r²SCAN predicts that GaCu₄Sr₂Ge₃ [P4̄m2, tetragonal] has a reflectivity (450 nm) of 31 %, a reflectivity (550 nm) of 61 %, a reflectivity (633 nm) of 66 % and a reflectivity (650 nm) of 66 %.
r²SCAN predicts that Au₄Ni₃ [I4/mmm, tetragonal] has a density ρ of 15.7 g/cc.
r²SCAN predicts that BiAu₇Ba₂ [P4̄m2, tetragonal] has a Vzz(Ba) of 3.76 ×10²¹ V/m², an EFG asymmetry (Ba) of 0.21, an absolute value of eQV_zz/h at the barium nucleus of 21.5 MHz, a Ba NQR frequency ν_NQR (highest line) of 10.8 MHz, a Vzz(Bi) of -53.3 ×10²¹ V/m² and an EFG asymmetry (Bi) of 0.00.
r2SCAN shifted to the HSE06 gap predicts that NaLiZn2F6 [C2/c] has a refractive index extrapolated to infinite wavelength of 1.38, a high-frequency dielectric constant ε∞ of 1.89, a refractive index n (λ = 589 nm) of 1.38, a long-wavelength birefringence of 0.011, a birefringence at a wavelength of 589 nm of 0.012 and an Abbe no. of 84.
r2SCAN+rVV10 predicts that C₁₃H₂₀N₂O₅ [C2/c, monoclinic] has an avg. Bader vol. (C) of 8.3 Å^3, an avg. Bader vol. (H) of 6.0 Å^3, an avg. Bader vol. (O) of 15.3 Å^3 and an avg. Bader vol. (N) of 14.4 Å^3.
r²SCAN predicts that Al₂CoNb₃C [Fd3̄m, cubic] has an intraband plasma frequency of 2.10 eV, a vF,rms of 2.17 ×10⁵ m/s, a ρ0λ product of 26.7 ×10⁻¹⁶ Ω m² and a spin polarization of the current of -5 %.
r2SCAN+U predicts that GaCoCuO₄ [Imma, orthorhombic] has a hole effective mass along the a axis of 1.1 m₀ and a hole mass along the b-axis of 1.3 m₀.
r²SCAN gives CuRhYLa [Amm2, orthorhombic] an absorptive part of the interband relative permittivity at 0.5 eV of 61, an absorptive part of the interband relative permittivity at 0.75 eV of 49, an absorptive part of the interband relative permittivity at 1 eV of 30, an absorptive part of the interband relative permittivity at 1.25 eV of 21, an absorptive part of the interband relative permittivity at 1.5 eV of 19 and an absorptive part of the interband relative permittivity at 2 eV of 18.
r2SCAN+rVV10 predicts that Cs2LiNbSe4 [Fddd] has an electron effective mass along [100] of 0.79 m₀, an effective electron mass in the c direction of 1.4 m₀ and an electron effective mass along the b axis of 2.0 m₀.
r2SCAN+U predicts that Co2F5 [P-1] has an effective hole mass along a direction tilted 23° from the normal to the b–c plane of 26 m₀ and a hole effective mass at 17° from [11̄1̄] of 38 m₀.
r2SCAN+U+rVV10 predicts that FeLiNaI₅ [C2/c, monoclinic] has an absolute value of the spin moment μS at the Fe site (SOC included) of 3.79 μB.
r2SCAN+U+rVV10 predicts that MnF4 [C2/c] has an electron effective mass m* of 2.30 m₀.